{"formula": "tetradymite-type Bi2Se2Te", "xc": "PBE+D3(BJ)", "formation energy [eV per atom]": -0.31, "experimental value": "formation enthalpy -128 kJ/mol"}
{"formula": "tetragonal HfZrSi2O8", "sg": "I-4m2", "xc": "RPBE", "remark": "doubtful: it includes the strain energy of another functional's geometry", "formation energy [eV per atom]": -2.98}
{"formula": "FeCo2Ni", "sg": "P4/mmm", "xc": "DFT-PBEsol", "formation energy [eV per atom]": 0.03}
{"formula": "CdI2-type vanadium ditelluride", "case": "ultrathin sheet, 1 layer", "xc": "MACE-MPA-0 (machine-learned potential)", "remark": "doubtful: it includes the strain energy of another functional's geometry", "formation energy [eV per atom]": -0.34}
{"formula": "monoclinic magnesium metagermanate", "sg": "C2/m", "xc": "MACE-MPA-0+D3(BJ) (machine-learned potential)", "formation energy [eV per atom]": -2.28, "experimental value": "MgGeO3 (phase not stated): formation enthalpy -1208.3 kJ/mol (298 K)"}
{"formula": "cubic zirconium pyrophosphate", "sg": "Pa-3", "xc": "SevenNet-0 (machine-learned potential)", "formation energy [eV per atom]": -2.67}
{"formula": "monoclinic lanthanum yttrium oxide", "sg": "C2/m", "xc": "MACE-MPA-0 (machine-learned potential)", "formation energy [eV per atom]": -3.60}
{"formula": "hexagonal Cu6GaSn", "sg": "P-6m2", "xc": "DFT (LDA)", "remark": "doubtful: it includes the strain energy of another functional's geometry", "formation energy [eV per atom]": -0.02}
{"formula": "ScInAlGaO6", "sg": "Cm", "xc": "SevenNet-l3i5 (machine-learned potential)", "formation energy [eV per atom]": -2.48}
{"formula": "orthorhombic potassium zirconate", "sg": "Pnma", "xc": "SCAN", "remark": "doubtful: it includes the strain energy of another functional's geometry", "formation energy [eV per atom]": -2.76}
{"formula": "orthorhombic ZrPbSi3Ge5", "sg": "Imm2", "xc": "DFT-r2SCAN", "formation energy [eV per atom]": 0.21}
{"formula": "trigonal Si2CGe", "sg": "P3m1", "xc": "DFT-PBE", "remark": "doubtful: it includes the strain energy of another functional's geometry", "formation energy [eV per atom]": 0.38}